Computed values

Formula & Case & Functional & Remark & Common logarithm of the forward reaction rate coefficient (per second, from the adsorbed state) at 250 °C \\
\hline
amorphous SiO2 surface with an OH density of 4.1 nm⁻² & reaction Mo(CO)6 → Mo(CO)5* + CO at a full inhibitor layer of butylphosphonic acid (bound by BuPO3H2 + OH* → PC4H10O3* + H2O; 3.4 per nm²), surface cell area 1.45 nm², p = 10 Pa & transition-state theory on optB88-vdW//r2SCAN+rVV10 & not checked against measurements; from a constrained structure, not a true saddle; one patch of a glass that a learned potential made; the slab has a lower form; with estimated vibrations & -10.6 \\